{"compound": "InRhTiO5", "space_group": "P-1", "method": "r2SCAN+U", "mean atomic volume [A^3/atom]": 11.4}
{"compound": "Li5NiN2", "space_group": "P6/mmm", "method": "r2SCAN", "mean atomic volume [A^3/atom]": 10.8}